Calculated properties

| formula | space group | case | method | remark | isotropic hyperfine parameter a(⁹³Nb) [MHz] | dipolar ⁹³Nb hyperfine coupling T (A∥ = A$_{iso}$ + 2T) [MHz] |
|---|---|---|---|---|---|---|
| monoclinic hafnium oxide | P2$_{1}$/c | complex of a Nb-for-Hf substitution and an Y-for-Hf substitution, charge +1, spin 1/2, about C1 symmetry, nucleus: Nb with 7 O at 1.88 to 2.24 Å, part of the defect, 3.71 Å from the atom with the most spin | DD-PBE0 on HSE06 geometries | transition-metal guests' couplings missed their lab check | -1.59 | 0.35 |